r2SCAN gives CrMoAg6S8 (Amm2) (remark: doubtful: it includes the strain energy of another functional's geometry) an energy of mixing from CrAg3S4 and MoAg3S4 in the I-42m structure of -31.99 meV/atom.